[PET-OMat-S (machine-learned potential)] NbMo [Cmmm]: average volume per atom = 17 Å^3/atom
[r²SCAN] Cd5ZnS3Se3 [P3m1], -0.5% biaxial strain parallel to (0001): average volume per atom = 26 Å^3/atom
[r2SCAN+rVV10] LaIr3Si2 [P6/mmm]: average volume per atom = 17 Å^3/atom
[PBE+D3(BJ)] PdPt3Te4 [Cm], +2% biaxial strain in the (010) plane: average volume per atom = 23 Å^3/atom